Computed values

* rock-salt ScS (Fm-3m), neutral S vacancy, 32-atom cell, S-rich: GGA-PBE defect formation energy 3.57 eV
* trigonal Rh3Si2 (No. 164), Fe replacing Rh (12-fold site), 1 out of 18: r²SCAN cell length a 3.965 Å, c 5.037 Å, average distance from the impurity site to the 12 nearest atoms 2.635 Å, ΔV_atom/V_atom -0.505 %